First-principles data

Within r²SCAN+rVV10, the surface formed by adsorbing HF on bare MgO(100) at an areal density of 11.4 nm⁻² (1.41 nm² supercell) (remark: a rebuilt layer, which a real surface needn't reach; from a provisional projection) is found to have a mean F-Mg ICOHP (added F bonded to 3 Mg) of -1.23 eV and a mean F-Mg bond order ICOBI (added F bonded to 3 Mg) of 0.10.